Task: estimate the r2SCAN result for ordered Cs0.5Rb0.5Au (space group P4/mmm) (remark: without LO-TO splitting).
Answer: top zone-centre optical mode 87 1/cm

Q: What does r2SCAN give for Lu4Te3SeS3 (space group C2) (remark: without LO-TO splitting)?
A: The top zone-centre optical mode is 322 1/cm.